DFT results

Task: estimate the r2SCAN result for Cs1 F5 Rh1 (Imma).
Answer: calculated energy band gap 0.9 eV

Q: What does r2SCAN give for Cu5 Pt6 Rh1 (Immm)?
A: The Rh 4d partial density of states at the Fermi level per eV per Rh atom is 2.32, the Pt 5d partial density of states at the Fermi level per eV per Pt atom is 0.86 and the Cu 3d partial density of states at the Fermi level per eV per Cu atom is 0.34.